First-principles data

the aqueous cleavage of the Si-O bond of Si(CH3)F2-OSiH3 (a cluster model of a low-k organosilicate) by HF, 3 further explicit waters, etchant at 1 mol/L, associative path
functional: ωB97M-V/SMD//B3LYP-D4
remark: this method missed its lab check
ΔG of the reactant complex vs. separated reactants (25 °C): 34.0 kJ/mol
G_rel of the 1st TS (Si–F formation with 2-fold H transfer, 25 °C, separated reactants as reference): 51.8 kJ/mol
relative Gibbs energy of intermediate 1 (adduct, 25 °C, separated reactants = 0): 42.1 kJ/mol
relative free energy of the second transition structure (H transfer) at 25 °C, with the sum of the isolated reactants set to zero: 52.0 kJ/mol
relative free energy at 25 °C of the adduct formed as the second intermediate, with the sum of the isolated reactants set to zero: 46.4 kJ/mol
ΔG‡ for Si-O bond cleavage via TS3 measured from the separated reactants at 25 °C: 47.1 kJ/mol

cleavage of Si-O in Si(CH2NH2)(OH)2-OSiH3 by the HF/H3O⁺ pair in water, Si(CH2NH2)(OH)2-OSiH3 being a cluster model of either a low-k film or a silane monolayer, extra explicit H2O: 3, etchant: 1 mol/L, preassociated, mechanism: associative
functional: PBE0-D3(BJ)/SMD//B3LYP-D4
remark: this method missed its lab check
ΔG of the reactant complex vs. separated reactants (25 °C): -51.1 kJ/mol
ΔG of TS1 for Si-F bond formation at 25 °C with respect to the separate reactants: -23.6 kJ/mol
relative Gibbs energy of intermediate 1 (adduct, 25 °C, separated reactants = 0): -40.0 kJ/mol
relative free energy at 25 °C of the adduct formed as the second intermediate, with the sum of the isolated reactants set to zero: -33.3 kJ/mol
ΔG‡ for Si-O bond cleavage via TS3 measured from the separated reactants at 25 °C: -31.7 kJ/mol
G(product complex) − G(separated reactants) at 25 °C: -60.8 kJ/mol

the aqueous oxidation of the Ge-H bond of GeH2(SiH3)-H (a cluster model of SiGe) by ClO⁻, 3 further explicit waters, etchant at 1 mol/L, one-step oxidation
functional: LC-ωPBE-D3(BJ)/SMD//B3LYP-D4
remark: this method missed its lab check
ΔG of the reactant complex vs. separated reactants (25 °C): 31.4 kJ/mol
Gibbs energy of the transition state relative to the separated reactants (Ge-O forms, H-O forms, Ge-H breaks and O-Cl breaks, 25 °C): 158.3 kJ/mol
G(product complex) − G(separated reactants) at 25 °C: -308.4 kJ/mol

attack of F⁻(aq) that cleaves the Zr–O linkage in ZrF3–OSi(OH)3 (a molecular model of zirconium silicate), 3 additional explicit waters, etchant concentration 1 mol/L, via initial coordination of the entering group to the metal
functional: ωB97M-V/SMD//B3LYP-D4
remark: this method missed its lab check; includes the metal's uptake of water; the metal may hold too few waters; forms with a further bridge, which can be much lower, were left out
ΔG of the reactant complex vs. separated reactants (25 °C): -85.7 kJ/mol
ΔG of TS1 for Zr-F bond formation at 25 °C with respect to the separate reactants: -53.4 kJ/mol
Gibbs free energy at 25 °C of intermediate Int1 (after the metal binds a new ligand other than water, before bond cleavage) referenced to the infinitely separated reactants: -109.3 kJ/mol
G(TS2, 2 H transfers) − G(separated reactants) at 25 °C: -68.2 kJ/mol
Gibbs free energy of the second intermediate (bond intact, new non-water ligand on the metal) relative to the separated reactants at 25 °C: -81.2 kJ/mol
G(product complex) − G(separated reactants) at 25 °C: -88.8 kJ/mol

the aqueous cleavage of the Ge-O bond of Ge(OGeH3)2(OH)-OGeH3 (a cluster model of GeO2) by HF, 3 further explicit waters, etchant at 1 mol/L, associative path
functional: ωB97M-V/C-PCM//B3LYP-D4
remark: this method missed its lab check
ΔG of the reactant complex vs. separated reactants (25 °C): 19.3 kJ/mol
ΔG of TS1 for Ge-F bond formation at 25 °C with respect to the separate reactants: 39.8 kJ/mol
relative Gibbs energy of intermediate 1 (adduct, 25 °C, separated reactants = 0): 19.2 kJ/mol
relative free energy of the second transition structure (H transfer) at 25 °C, with the sum of the isolated reactants set to zero: 26.9 kJ/mol
relative free energy at 25 °C of the adduct formed as the second intermediate, with the sum of the isolated reactants set to zero: 0.6 kJ/mol
Gibbs free energy change for forming the third intermediate (adduct) from the isolated reactants at 25 °C: 6.6 kJ/mol

cleavage of the Si–O bond in Si(CH3)F2-OSiH3, a molecular model of low-k organosilicate glass, by aqueous HF + H3O⁺, extra explicit H2O: 3, etchant: 1 mol/L, preassociated, mechanism: associative
functional: ωB97M-V/C-PCM//B3LYP-D4
remark: this method missed its lab check
ΔG of the reactant complex vs. separated reactants (25 °C): 45.1 kJ/mol
relative Gibbs energy of TS1 (Si-F bond forming and H transfer, 25 °C, separated reactants taken as zero): 77.6 kJ/mol
relative Gibbs energy of intermediate 1 (adduct, 25 °C, separated reactants = 0): 84.2 kJ/mol
G(TS2, 2 H transfers) − G(separated reactants) at 25 °C: 78.0 kJ/mol
relative free energy at 25 °C of the adduct formed as the second intermediate, with the sum of the isolated reactants set to zero: 54.8 kJ/mol
ΔG‡ for Si-O bond cleavage via TS3 measured from the separated reactants at 25 °C: 63.1 kJ/mol

reaction Ge(SiH3)(OH)2-SiH3 + HF + CH3COOH (aq, Ge-Si cleavage, SiGe cluster model), extra explicit H2O: 3, etchant: 1 mol/L, preassociated, mechanism: associative
functional: LC-ωPBE-D3(BJ)/SMD//B3LYP-D4
remark: this method missed its lab check
ΔG of the reactant complex vs. separated reactants (25 °C): 14.0 kJ/mol

the aqueous oxidation of the Si-Si bond of SiH2(SiH3)-SiH3 (a cluster model of silicon) by HO2⁻, 6 further explicit waters, etchant at 1 mol/L, multistep oxidation
functional: ωB97M-V/SMD//B3LYP-D4
remark: this method missed its lab check
ΔG of the reactant complex vs. separated reactants (25 °C): 31.3 kJ/mol
ΔG of TS1 for Si-O bond formation at 25 °C with respect to the separate reactants: 34.1 kJ/mol
G(intermediate) − G(separated reactants) with the bond still intact at 25 °C: 22.5 kJ/mol
ΔG(TS2) vs. separated reactants (Si–O forming, Si–Si and O–O breaking, 25 °C): 58.1 kJ/mol
G(product complex) − G(separated reactants) at 25 °C: -491.3 kJ/mol

Si-N bond breaking by H3PO4(aq) in SiCN modeled as a SiF3-NHSi(CH3)3 cluster, 3 extra explicit H2O, [etchant] = 1 M, associative pathway
functional: r2SCAN-D4/SMD//B3LYP-D4
remark: this method missed its lab check
ΔG of the reactant complex vs. separated reactants (25 °C): 28.0 kJ/mol
relative Gibbs energy of intermediate 1 (adduct, 25 °C, separated reactants = 0): 9.6 kJ/mol
relative free energy of the second transition structure (H transfer) at 25 °C, with the sum of the isolated reactants set to zero: 7.8 kJ/mol
relative free energy at 25 °C of the adduct formed as the second intermediate, with the sum of the isolated reactants set to zero: -19.0 kJ/mol
free energy of the Si–O bond-forming transition state TS3 relative to the isolated reactants at 25 °C: 3.6 kJ/mol
Gibbs free energy change for forming the third intermediate (adduct) from the isolated reactants at 25 °C: -39.7 kJ/mol

the aqueous cleavage of the Si-Si bond of SiH3-SiH3 (a cluster model of silicon) by water, 6 further explicit waters, in pure water, associative path
functional: DLPNO-CCSD(T)/CBS//B3LYP-D4 plus ωB97M-V/SMD solvation
remark: this method missed its lab check
ΔG of the reactant complex vs. separated reactants (25 °C): 26.5 kJ/mol
G_rel of the 1st TS (Si–O formation with 2-fold H transfer, 25 °C, separated reactants as reference): 129.3 kJ/mol
relative Gibbs energy of intermediate 1 (adduct, 25 °C, separated reactants = 0): 121.6 kJ/mol
G_rel of the second TS (Si–Si bond rupture, 25 °C, zero at the isolated reactants): 136.1 kJ/mol
Gibbs free energy of the second intermediate (bond cleaved, new group on the central atom) relative to the separated reactants at 25 °C: 117.1 kJ/mol
Gibbs free energy of TS3 (H transfer) relative to the separated reactants at 25 °C: 117.7 kJ/mol

aqueous cleavage of the Si-O bond of Si(OH)2F-OH by HO2⁻ (keeping its O-O bond), 3 extra explicit H2O, [etchant] = 1 M, associative pathway
functional: LC-ωPBE-D3(BJ)/SMD//B3LYP-D4
remark: this method missed its lab check
ΔG of the reactant complex vs. separated reactants (25 °C): -16.5 kJ/mol
ΔG of TS1 for Si-O bond formation at 25 °C with respect to the separate reactants: 15.6 kJ/mol
G_rel of the intermediate (adduct, 25 °C, separated reactants as reference): -16.9 kJ/mol
ΔG‡ of the second TS (Si–O scission with H transfer, 25 °C) measured from the separated reactants: 40.7 kJ/mol
G(product complex) − G(separated reactants) at 25 °C: 0.1 kJ/mol

the aqueous cleavage of the Si-Si bond of SiH2(OH)-SiH3 (a cluster model of silicon) by water (helped by H3PO4), 3 further explicit waters, etchant at 1 mol/L, direct path with no adduct
functional: PBE0-D3(BJ)/SMD//B3LYP-D4
remark: this method missed its lab check
ΔG of the reactant complex vs. separated reactants (25 °C): 9.5 kJ/mol
G(TS) − G(separated reactants) at 25 °C for forming Si-O, breaking Si-Si and transferring 3 H: 110.4 kJ/mol
G(product complex) − G(separated reactants) at 25 °C: -66.9 kJ/mol